wurtzite GaN (space group P63mc), Sc on Ga's site next to interstitial N, charge 0, spin 1/2, about C1 symmetry, nucleus: Ga with 4 N at 1.91 to 1.96 Å, 4.39 Å from the atom with the most spin by HSE (remark: the isotropic part lacks core polarization) → isotropic ⁶⁹Ga hyperfine coupling a 11.2 MHz, axial ⁶⁹Ga hyperfine coupling b (A∥ = a + 2b) 1.44 MHz